Relaxed structures from a DFT study of N on O's site next to N on O's site in Y2O3 (Ia-3)

They can include metastable forms, forms that only their symmetry keeps from distorting, and reference structures, such as a clean host or a free molecule. Many lattices were held, and may come from another functional. Learned potentials proposed many of the starting structures, and made any amorphous part.

A supercell with the defect (2 N, 46 O and 32 Y atoms, charge +3, net moment 1 μB), relaxed in r2SCAN:
80
Lattice="0 10.6089 0 0 0 -10.6089 -10.6089 0 0" pbc="T T T"
Y -0.05 0.14 -10.479
Y -10.546 5.148 -10.46
Y -2.821 7.708 -10.46
Y -7.791 8.189 -10.438
O -6.806 1.369 -9.554
O -3.792 3.934 -9.555
O -9.07 6.615 -9.487
O -1.501 9.274 -9.55
O -1.061 1.543 -9.224
O -9.518 3.739 -9.205
O -1.399 6.381 -9.231
O -4.311 6.81 -9.204
O -6.291 9.118 -9.192
O -9.209 9.538 -9.192
O -3.931 1.047 -9.139
O -6.66 4.251 -9.134
Y -5.298 2.649 -8.293
Y -10.599 7.95 -8.294
Y -7.612 0.009 -7.945
Y -2.344 0.011 -7.94
Y -8.248 5.272 -7.916
Y -2.996 5.298 -7.949
Y -10.606 2.651 -7.588
Y -5.309 7.959 -7.557
O -9.238 1.039 -6.819
O -1.37 4.271 -6.828
O -6.678 6.349 -6.778
O -3.93 9.569 -6.791
O -6.349 1.494 -6.685
O -4.258 3.819 -6.689
O -1.037 9.105 -6.666
O -9.578 6.804 -6.65
O -1.501 1.382 -6.366
O -9.12 3.916 -6.343
O -3.804 6.678 -6.34
O -6.809 9.237 -6.333
Y -5.297 0.014 -5.315
Y -0.015 0.065 -5.342
Y -7.94 2.333 -5.33
Y -2.672 2.969 -5.339
Y -10.599 5.245 -5.333
Y -5.315 5.295 -5.31
Y -7.913 7.598 -5.314
Y -2.712 8.319 -5.325
O -3.811 1.38 -4.262
O -6.804 3.929 -4.259
O -1.537 6.656 -4.214
O -9.096 9.26 -4.215
O -9.543 1.522 -3.946
O -1.071 3.774 -3.949
O -6.341 6.784 -3.911
O -4.28 9.13 -3.916
O -1.399 9.602 -3.856
O -6.667 1.056 -3.813
O -3.944 4.244 -3.817
O -9.238 6.331 -3.837
Y -0.026 7.973 -3.402
Y -5.307 2.653 -3.005
Y -8.213 0.095 -2.731
Y -2.396 5.196 -2.733
Y -3.009 0.019 -2.65
Y -7.614 5.291 -2.647
Y 0.001 2.65 -2.328
Y -5.309 7.957 -2.311
O -1.368 1.054 -1.468
O -9.239 4.24 -1.461
O -3.762 6.415 -1.457
O -6.842 9.494 -1.451
O -4.271 1.509 -1.384
O -6.338 3.799 -1.385
O -9.111 1.28 -1.063
O -1.491 4.016 -1.06
N -0.148 7.383 -1.059
N -10.082 8.35 -1.066
O -6.733 6.648 -1.03
O -3.875 9.261 -1.033
Y -5.334 0.041 -0.005
Y -2.687 2.335 -0.011
Y -7.914 2.962 -0.008
Y -5.277 5.257 -0.007

A supercell with the defect (2 N, 46 O and 32 Y atoms, charge +3, net moment 1 μB), relaxed in HSE06:
80
Lattice="0 10.6089 0 0 0 -10.6089 -10.6089 0 0" pbc="T T T"
Y -0.054 0.147 -10.47
Y -10.543 5.147 -10.458
Y -2.831 7.706 -10.45
Y -7.786 8.195 -10.435
O -6.803 1.371 -9.551
O -3.795 3.933 -9.553
O -9.07 6.619 -9.49
O -1.503 9.276 -9.548
O -1.062 1.543 -9.22
O -9.522 3.743 -9.206
O -1.399 6.382 -9.235
O -4.31 6.806 -9.198
O -6.296 9.119 -9.19
O -9.21 9.538 -9.198
O -3.932 1.05 -9.138
O -6.662 4.25 -9.134
Y -5.299 2.65 -8.291
Y -10.599 7.951 -8.299
Y -7.61 0.011 -7.943
Y -2.343 0.011 -7.937
Y -8.252 5.276 -7.917
Y -2.998 5.295 -7.946
Y -10.606 2.651 -7.586
Y -5.31 7.958 -7.553
O -9.238 1.042 -6.816
O -1.371 4.266 -6.825
O -6.679 6.349 -6.773
O -3.93 9.568 -6.787
O -6.352 1.493 -6.682
O -4.255 3.819 -6.685
O -9.576 6.801 -6.654
O -1.039 9.108 -6.668
O -1.498 1.382 -6.366
O -9.121 3.917 -6.348
O -3.81 6.679 -6.343
O -6.804 9.236 -6.335
Y -5.298 0.013 -5.313
Y -0.015 0.068 -5.344
Y -7.94 2.334 -5.33
Y -2.671 2.968 -5.337
Y -10.597 5.241 -5.337
Y -5.313 5.295 -5.308
Y -7.908 7.593 -5.316
Y -2.715 8.322 -5.327
O -3.814 1.379 -4.258
O -6.8 3.929 -4.254
O -1.535 6.652 -4.216
O -9.095 9.263 -4.218
O -9.541 1.523 -3.946
O -1.071 3.773 -3.948
O -6.34 6.782 -3.909
O -4.276 9.132 -3.915
O -1.398 9.598 -3.862
O -6.668 1.06 -3.814
O -3.943 4.241 -3.816
O -9.233 6.33 -3.85
Y -0.022 7.971 -3.428
Y -5.307 2.653 -3.004
Y -8.213 0.103 -2.736
Y -2.394 5.189 -2.737
Y -3.011 0.017 -2.649
Y -7.609 5.292 -2.645
Y -10.607 2.65 -2.322
Y -5.308 7.957 -2.307
O -1.369 1.054 -1.46
O -9.235 4.24 -1.455
O -3.749 6.415 -1.452
O -4.268 1.506 -1.382
O -6.339 3.802 -1.382
O -6.849 9.496 -1.449
O -9.117 1.283 -1.064
O -1.484 4.013 -1.063
N -0.141 7.38 -1.093
N -10.077 8.337 -1.096
O -6.722 6.652 -1.027
O -3.884 9.258 -1.031
Y -5.333 0.043 -0.001
Y -2.689 2.333 -0.008
Y -7.913 2.966 -0.004
Y -5.278 5.256 -0.002

A supercell with the defect (2 N, 46 O and 32 Y atoms, charge +3, net moment 1 μB), relaxed in PBEsol:
80
Lattice="0 10.6089 0 0 0 -10.6089 -10.6089 0 0" pbc="T T T"
Y -0.054 0.139 -10.48
Y -10.54 5.148 -10.467
Y -2.836 7.706 -10.453
Y -7.789 8.197 -10.433
O -3.8 3.934 -9.554
O -6.799 1.371 -9.549
O -9.071 6.618 -9.479
O -1.499 9.274 -9.549
O -1.399 6.389 -9.251
O -1.062 1.536 -9.222
O -9.516 3.747 -9.205
O -4.313 6.804 -9.198
O -6.294 9.124 -9.189
O -9.209 9.536 -9.187
O -3.93 1.051 -9.145
O -6.663 4.247 -9.14
Y -5.299 2.65 -8.297
Y -10.599 7.951 -8.304
Y -7.608 0.012 -7.942
Y -2.338 0.01 -7.939
Y -8.256 5.274 -7.915
Y -3.003 5.295 -7.948
Y -10.606 2.651 -7.584
Y -5.312 7.96 -7.548
O -9.236 1.044 -6.81
O -1.374 4.268 -6.824
O -6.682 6.35 -6.771
O -3.93 9.569 -6.785
O -6.353 1.491 -6.685
O -4.254 3.826 -6.691
O -9.577 6.795 -6.656
O -1.043 9.113 -6.674
O -1.493 1.383 -6.369
O -9.13 3.915 -6.345
O -3.813 6.68 -6.345
O -6.803 9.235 -6.334
Y -5.298 0.013 -5.315
Y -0.016 0.061 -5.342
Y -7.944 2.33 -5.33
Y -2.671 2.972 -5.341
Y -10.6 5.248 -5.334
Y -5.316 5.297 -5.311
Y -7.918 7.591 -5.314
Y -2.711 8.325 -5.326
O -3.821 1.382 -4.261
O -6.795 3.928 -4.257
O -1.533 6.655 -4.21
O -9.106 9.257 -4.212
O -9.542 1.515 -3.946
O -1.075 3.777 -3.949
O -6.345 6.779 -3.911
O -4.277 9.136 -3.916
O -1.404 9.597 -3.865
O -6.673 1.06 -3.819
O -3.942 4.239 -3.825
O -9.236 6.332 -3.848
Y -0.028 7.97 -3.389
Y -5.308 2.653 -3.01
Y -3.016 0.019 -2.652
Y -8.218 0.097 -2.736
Y -2.396 5.19 -2.737
Y -7.608 5.292 -2.648
Y 0 2.648 -2.323
Y -5.311 7.958 -2.306
O -1.373 1.058 -1.462
O -9.233 4.232 -1.459
O -3.763 6.419 -1.452
O -4.269 1.504 -1.386
O -6.341 3.805 -1.386
O -6.842 9.492 -1.447
O -9.117 1.282 -1.068
O -1.484 4.012 -1.067
N -0.066 7.356 -1.057
N -10.071 8.378 -1.065
O -6.73 6.651 -1.031
O -3.883 9.261 -1.037
Y -5.333 0.043 -0.004
Y -2.689 2.33 -0.012
Y -7.913 2.966 -0.007
Y -5.283 5.256 -0.006

A supercell with the defect (2 N, 46 O and 32 Y atoms, charge +3, net moment 1 μB), relaxed in RPBE:
80
Lattice="0 10.6089 0 0 0 -10.6089 -10.6089 0 0" pbc="T T T"
Y -0.048 0.142 -10.479
Y -10.546 5.142 -10.46
Y -2.822 7.708 -10.461
Y -7.794 8.191 -10.438
O -6.811 1.366 -9.556
O -3.784 3.938 -9.56
O -1.508 9.279 -9.555
O -9.062 6.61 -9.487
O -1.057 1.552 -9.228
O -9.519 3.728 -9.209
O -1.396 6.38 -9.23
O -4.316 6.817 -9.207
O -6.288 9.113 -9.196
O -9.211 9.541 -9.181
O -3.934 1.043 -9.135
O -6.656 4.255 -9.13
Y -5.298 2.65 -8.292
Y -10.598 7.951 -8.294
Y -7.613 0.01 -7.944
Y -2.344 0.011 -7.941
Y -8.246 5.271 -7.916
Y -2.995 5.299 -7.949
Y -10.606 2.651 -7.586
Y -5.31 7.959 -7.556
O -9.241 1.033 -6.823
O -1.367 4.279 -6.836
O -6.676 6.345 -6.783
O -3.933 9.575 -6.797
O -6.346 1.503 -6.681
O -4.261 3.814 -6.685
O -1.034 9.099 -6.665
O -9.583 6.809 -6.647
O -1.506 1.38 -6.362
O -9.116 3.918 -6.338
O -3.799 6.676 -6.338
O -6.816 9.24 -6.328
Y -5.297 0.014 -5.314
Y -0.016 0.063 -5.341
Y -7.941 2.332 -5.327
Y -2.671 2.97 -5.338
Y -10.598 5.248 -5.332
Y -5.314 5.297 -5.309
Y -7.916 7.597 -5.312
Y -2.712 8.321 -5.325
O -3.807 1.379 -4.267
O -6.808 3.932 -4.263
O -1.542 6.657 -4.215
O -9.096 9.256 -4.215
O -1.066 3.768 -3.951
O -9.548 1.526 -3.948
O -6.337 6.791 -3.913
O -4.285 9.124 -3.919
O -6.666 1.05 -3.803
O -3.945 4.252 -3.807
O -9.241 6.323 -3.828
O -1.399 9.609 -3.848
Y -0.03 7.972 -3.392
Y -5.307 2.654 -3.005
Y -3.008 0.02 -2.65
Y -8.218 0.089 -2.729
Y -2.391 5.2 -2.73
Y -7.616 5.292 -2.646
Y -10.608 2.649 -2.33
Y -5.309 7.957 -2.311
O -1.364 1.049 -1.476
O -9.241 4.241 -1.469
O -3.759 6.419 -1.464
O -6.844 9.49 -1.458
O -4.275 1.517 -1.382
O -6.334 3.794 -1.383
O -9.102 1.274 -1.058
O -1.497 4.02 -1.055
N -0.133 7.365 -1.063
N -10.098 8.367 -1.065
O -6.742 6.645 -1.026
O -3.866 9.266 -1.032
Y -5.335 0.042 -0.008
Y -2.687 2.336 -0.014
Y -7.912 2.959 -0.011
Y -5.277 5.256 -0.01
